Computed values

Ag2Cl8NbRb (space group P-1) by r2SCAN+rVV10 → mean Bader atomic volume of rubidium 29.0 Å^3, mean Bader atomic volume of silver 20.9 Å^3, mean Bader atomic volume of niobium 10.9 Å^3, mean Bader atomic volume of chlorine 30.1 Å^3
Bi4CaLa2Sc (space group P2/m) by r2SCAN+rVV10 → D(E_F) 0.46 per eV per atom
C12H12BN8Tl (space group P-1) by r2SCAN+rVV10 → band gap pressure coefficient -208 meV/GPa, calculated band gap volume deformation potential 2.79 eV, calculated V(∂E_g^dir/∂V) 2.46 eV, bulk modulus 13.4 GPa
ErBe3P3 (space group R-3) by r2SCAN → hole effective mass in the ab plane 0.29 m₀, hole effective mass along [001] 0.52 m₀
Mg30ZnFeO32 (space group P4/mmm) by r2SCAN+U → EFG tensor eigenvalue V_zz for Zn 0.69 ×10²¹ V/m², asymmetry parameter of the electric field gradient at Zn 0.00, magnitude of e²qQ/h at the Zn site 2.04 MHz, highest zero-field quadrupole resonance frequency of the Zn nuclei 0.612 MHz, EFG tensor eigenvalue V_zz for Fe 17.8 ×10²¹ V/m², asymmetry parameter of the electric field gradient at Fe 0.00
Ge2LiPr (space group Pnma) by r2SCAN → real dielectric function ε_1(633 nm) 9.7, ε″(633 nm) 16
ordered NiGa0.5Al0.5 (space group Fm-3m) by r2SCAN → rigidity modulus 66.6 GPa, elastic modulus 178 GPa, Poisson ratio (ν) 0.33, mass per unit volume 7.53 g/cm³, bulk modulus 179 GPa, elastic anisotropy index Aᵁ 3.3
potassium nonachlorodimolybdate(III) (space group P6_3/m) by r2SCAN+U+rVV10 shifted to the HSE06 gap → n_o(589 nm) 1.88, refractive index n_c at 589 nm 1.92
La3Sc2 (space group R-3m) by r2SCAN → fractional change in magnetic moment per fractional change in volume 3.07, bulk modulus 30.2 GPa
Ag2In6Sr (space group P4/mmm) by r2SCAN → lightness (L*) 92, CIELAB a* 0.00, b* (CIELAB color) 1, chroma C* 1
CoFePt2 (space group I4/mmm) by r2SCAN → 450 nm reflectance 64 %, 550 nm reflectance 63 %, 633 nm reflectance 60 %, 650 nm reflectance 60 %
V2WCr (space group Fm-3m) by r2SCAN → absorption cross section per unit volume of a small sphere in water from 400 to 700 nm 9.3 μm²/μm³, absorption cross section per unit volume of a small sphere in water from 700 to 1350 nm 3.9 μm²/μm³
CuPd2S4 (space group Fd-3m) by r2SCAN → D(E_F) 0.60 per eV per atom
CuLa2MnO6 (space group C2/m) by r2SCAN+U → average Bader charge of La 2.16 e, average Bader charge of Cu 1.26 e, average Bader charge of Mn 1.97 e, average Bader charge of O -1.26 e
LaHS (space group P63/mmc) by r2SCAN → centre of gravity of the occupied S 3p states with respect to the top of the valence band -1.40 eV
MgNb4S8 (space group P6_3/mmc) by r2SCAN → magnetization M 0.00 μB/atom